Compound & Symmetry & Case & Theory & Result & experiment \\
\hline
NbAl$_{3}$O$_{6}$ & P6$_{3}$/mmc, #194 & - & r2SCAN+rVV10 with independent particles and HSE06's gap, at long wavelengths & long-wavelength birefringence in the independent-particle approximation 0.542; static refractive index in the independent-particle approximation 2.25 & - \\
Cu2InAlSe4 & I-4 & - & r²SCAN & mass per unit volume 5.27 g/cm³; decomposition energy (negative if stable) 4 meV/atom; cohesive energy per atom 3.64 eV atom⁻¹ & - \\
In5Ge5Si5AsP4 & Pmn21 & - & r2SCAN+rVV10 & formation energy per atom -0.15 eV atom⁻¹ & - \\
Ti3Cr2Ge3 & P63/mcm & - & PBEsol & formation energy per atom -0.54 eV atom⁻¹ & - \\
CdHgSe$_{2}$ & P$\bar{4}$m2, #115 & temperature: 300 & r2SCAN+rVV10 & lattice contribution to the c-axis thermal conductivity at 300 K from Boltzmann transport theory at the r2SCAN level 0.51 W/m·K & - \\
TaLiSe$_{2}$ & R$\bar{3}$m, #166 & - & HSE06 & formation energy per atom -1.14 eV atom⁻¹ & - \\
NbTi$_{2}$B$_{6}$ & P6/mmm, #191 & - & PBEsol & bulk resistivity at room temperature 5.0 uOhm cm & - \\
ReNbTi$_{2}$ & Fm$\bar{3}$m, #225 & - & r²SCAN & flat-surface solar absorptance 34 %; visible light transmittance of a film 10 nm thick 27 %; localized surface plasmon resonance quality factor −ε$_{1}$/ε$_{2}$ at 633 nm 0.00; power reflection coefficient at 633 nm 47 %; mean interband contribution to Im ε between 800 and 2500 nm 39.9; ⟨σ$_{abs}$⟩/V over the 700–1350 nm band for a small sphere in H₂O 5.6 μm² per μm³ & - \\
cubic aluminum antimonide & - & - & r2SCAN+rVV10 & magnetic moment per atom 0.00 μB per atom & - \\
Zn3As2 & P-1 & - & r²SCAN & formation energy per atom -0.20 eV atom⁻¹ & Zn3As2 (phase not stated): formation enthalpy = -32.2 kcal/mol (298 K) \\
MoLiO$_{2}$ & P$\bar{1}$, #2 & - & AMSET without the carriers' screening of phonons (r2SCAN's bands fitted to HSE06's, with spin-orbit coupling) & thermoelectric power factor (PF) anisotropy ratio, best/worst axis, with electron doping optimised for the best axis (AMSET, T = 900 K) 99.2; (S²σ)_max along the best-performing axis (n-type, T = 900 K, AMSET) 30.0 μW/(cm K²); electrical conductivity σ calculated with AMSET for 10¹⁹ cm⁻³ electron doping at 900 K 4 S/cm; μ$_{n}$ from AMSET at 900 K and 10¹⁹ electrons/cm³ 2 cm2/V·s & - \\
AlLiGeO$_{4}$ & Imma, #74 & - & HSE06 & formation energy per atom -2.38 eV atom⁻¹ & - \\